orthorhombic ordered K0.5Li0.5Br(0 1 0) slab (Cmcm), d_slab = 21.7 Å | PET-MAD-S 1.6 (machine-learned potential) | surface energy 0.2 J/m2
CuGePS (R3m), (11-20) surface, 7.5 Å film | SOGGA (remark: doubtful: it includes the strain energy of another functional's geometry) | surface energy 0.7 J/m2
monoclinic PdCo2Ta4Se12 (C2/m), freestanding sheet, N = 2 layers | rev-vdW-DF2 | work function 5.3 eV
tetragonal Fe3Co3Pt2Ni2 (P4mm), neutral Fe vacancy (site 2 of 3), 40-atom supercell | PBEsol | mean outward shift of the defect site's first shell of neighbours -0.061 Å | largest shift of a host atom 0.216 Å
hexagonal ScTiNi4Ga2 (P-6m2), neutral Ni vacancy (next to 3 Ga, 4 Ni, 3 Sc and 1 Ti), 32-atom supercell | PBEsol | density of states within about 0.4 eV of the Fermi level 0.717 states/eV per atom
monoclinic HgGa2S2Se2 (C2), neutral Ga vacancy (site 2 of 2), 35-atom supercell | LDA | net spin moment of the cell 1 μB | largest spin moment on one atom 0.232 μB
Zr6FeAl2 (P-62m), neutral Al-on-Zr antisite (14-fold site), 27-atom cell | r2SCAN | density of states within about 0.4 eV of the Fermi level 0.916 states/eV per atom
monoclinic Ti4VO8 (C2/m), neutral Ti vacancy (site 3 of 3), 26-atom supercell | GAM | density of states within about 0.4 eV of the Fermi level 0.352 states/eV per atom | spin polarisation near the Fermi level 14.27 % | net spin moment of the cell 1.973 μB | largest spin moment on one atom 1.551 μB
MnFeGa (I4mm), Ni substituting for Fe, 11.1% Ni | BEEF-vdW (remark: doubtful) | density of states within about 0.4 eV of the Fermi level 0.909 states/eV per atom | spin polarisation near the Fermi level 14.87 % | net spin moment of the cell 4.777 μB | largest spin moment on one atom 1.254 μB
cubic Zr3Zn3N (Fd-3m), substitutional Cd on the Zr site, site fraction 1/12 | HSE06 | substitution energy 2.1 eV
VMoSn3Te10 (Cm) | HSE06 | magnetic moment 0.2 μB/atom
cubic ZrCoNiIn (F-43m) | BEEF-vdW (remark: doubtful) | volume 16 Å³/atom
orthorhombic PdGa3(1 0 0) slab (Cmcm), d_slab = 8.5 Å | optB88-vdW | work function 4.2 eV
monoclinic ScCu2O4 (C2/c), substitutional La on the Sc site, site fraction 1/4 | vdW-DF2 | net spin moment of the cell 3.518 μB
Cu2InSn (Pmmn), (001) surface, 21.3 Å film | PBEsol | surface energy 1.0 J/m2
orthorhombic Mg2Pt5Au (Pbam), neutral Mg antisite on the Pt site (site 2 of 3), 32-atom host supercell, chemical potentials taken from the elemental phases | r2SCAN | formation energy -0.9 eV